Simulation summary

hydroxylated (0001) surface of wurtzite ZnO with 5.6 bridging OH groups per nm², surface O atom (bonded to H and 2 Zn; accepting an H bond from O; 0.2 Å above the adsorbate-free surface's top heavy atom) beside the adsorbed product of the step O-H* + InMe2(dmp) → O-InMe(dmp)* + CH4 (dmp = 3-dimethylaminopropyl), coverage = 0.92/nm2
functional: r²SCAN+rVV10
remark: the slab has an unscreened polarization field; the product may have lower forms
r(O-H): 0.96 angstrom
minimum bond distance r_min(O–Zn): 2.07 angstrom
longest O–Zn bond length: 2.08 angstrom
acceptor···H separation in the H bond accepted from O–H: 2.05 angstrom